hydroxylated monoclinic ZrO2(-111), with 4.5 bridging OH per nm², MoCl5 adsorbed on a full inhibitor layer of butylphosphonic acid (bound by BuPO3H2 + OH* → PC4H10O3* + H2O; 4.5 per nm²), 1.33 nm² cell
functional: transition-state theory on r2SCAN+rVV10
remark: not checked against measurements; the reference layer relaxed to a lower form; with estimated vibrations
log10 of the prefactor of molecular desorption in s⁻¹ at 400 °C: 16.5

native copper oxide modeled as Cu2O(100) with 5.6 bridging OH nm⁻², H2 adsorbed on a full inhibitor layer of ethanol (bound by EtOH + OH* → C2H5O* + H2O; 5.6 per nm²), 1.43 nm² supercell
functional: transition-state theory on r2SCAN+rVV10
remark: this method missed its lab check on layers' densities and losses
log10 of the prefactor of molecular desorption in s⁻¹ at 250 °C: 11.6
log10 of the rate constant for non-dissociative desorption in s⁻¹ at 150 °C: 12.2
log10 of the rate constant for non-dissociative desorption in s⁻¹ at 250 °C: 12.1
log10 of the rate constant for non-dissociative desorption in s⁻¹ at 350 °C: 12.0
log10 of the rate constant for non-dissociative desorption in s⁻¹ at 450 °C: 11.9

Mo (110), bare, H2 adsorbed on a full inhibitor layer of pyrrole (bound by pyrrole → C4H4N* + ½ H2; 4.6 per nm²), 1.54 nm² supercell
functional: transition-state theory on r2SCAN+rVV10
remark: this method missed its lab check on layers' densities and losses
log10 of the prefactor of molecular desorption in s⁻¹ at 250 °C: 12.8
log10 of the rate constant for non-dissociative desorption in s⁻¹ at 150 °C: 12.9
log10 of the rate constant for non-dissociative desorption in s⁻¹ at 250 °C: 12.9
log10 of the rate constant for non-dissociative desorption in s⁻¹ at 350 °C: 12.9
log10 of the rate constant for non-dissociative desorption in s⁻¹ at 450 °C: 12.8

methylated a-SiO2 (SiOCH model, 2.8 Si-CH3/nm², 1.4 OH/nm²) after the reaction O-H* + MoF6 → O-MoF5* + HF, H2 adsorbed, 1.45 nm² supercell
functional: transition-state theory on r2SCAN+rVV10
remark: not checked against measurements; one patch of a glass that a learned potential made; the slab may have a lower form
log10 of the prefactor of molecular desorption in s⁻¹ at 250 °C: 12.4
log10 of the rate constant for non-dissociative desorption in s⁻¹ at 150 °C: 12.4
log10 of the rate constant for non-dissociative desorption in s⁻¹ at 250 °C: 12.4
log10 of the rate constant for non-dissociative desorption in s⁻¹ at 350 °C: 12.4
log10 of the rate constant for non-dissociative desorption in s⁻¹ at 450 °C: 12.4

a-HfO2 with a surface OH coverage of 6.7 per nm², H2 adsorbed on a full inhibitor layer of butylphosphonic acid (bound by BuPO3H2 + OH* → PC4H10O3* + H2O; 3.3 per nm²), 1.19 nm² supercell
functional: transition-state theory on r2SCAN+rVV10
remark: this method missed its lab check on layers' densities and losses; one patch of a glass that a learned potential made
log10 of the prefactor of molecular desorption in s⁻¹ at 250 °C: 11.1
log10 of the rate constant for non-dissociative desorption in s⁻¹ at 150 °C: 12.0
log10 of the rate constant for non-dissociative desorption in s⁻¹ at 250 °C: 11.8
log10 of the rate constant for non-dissociative desorption in s⁻¹ at 350 °C: 11.7
log10 of the rate constant for non-dissociative desorption in s⁻¹ at 450 °C: 11.6

a-Al2O3 with a surface OH coverage of 7.2 per nm², MoOF4 adsorbed on a full inhibitor layer of acetic acid (bound by AcOH + OH* → C2H3O2* + H2O; 5.4 per nm²), 1.11 nm² supercell
functional: transition-state theory on r2SCAN+rVV10
remark: not checked against measurements; one patch of a glass that a learned potential made; the reference layer relaxed to a lower form; the slab has a lower form; with estimated vibrations
log10 of the prefactor of molecular desorption in s⁻¹ at 400 °C: 18.0

Cu(100), with half a layer of Cl in fourfold hollows (c(2×2)), H2 adsorbed, 1.01 nm² supercell
functional: transition-state theory on r2SCAN+rVV10
remark: not checked against measurements
log10 of the prefactor of molecular desorption in s⁻¹ at 250 °C: 11.5
log10 of the rate constant for non-dissociative desorption in s⁻¹ at 150 °C: 12.1
log10 of the rate constant for non-dissociative desorption in s⁻¹ at 250 °C: 12.0
log10 of the rate constant for non-dissociative desorption in s⁻¹ at 350 °C: 11.9
log10 of the rate constant for non-dissociative desorption in s⁻¹ at 450 °C: 11.8

W (110), bare, H2 adsorbed on a full inhibitor layer of acetylacetone (enol) (bound by Hacac → C5H7O2* + ½ H2; 2.7 per nm²), 1.48 nm² supercell
functional: transition-state theory on r2SCAN+rVV10
remark: this method missed its lab check on layers' densities and losses
log10 of the prefactor of molecular desorption in s⁻¹ at 250 °C: 12.3
log10 of the rate constant for non-dissociative desorption in s⁻¹ at 150 °C: 12.9
log10 of the rate constant for non-dissociative desorption in s⁻¹ at 250 °C: 12.8
log10 of the rate constant for non-dissociative desorption in s⁻¹ at 350 °C: 12.7
log10 of the rate constant for non-dissociative desorption in s⁻¹ at 450 °C: 12.6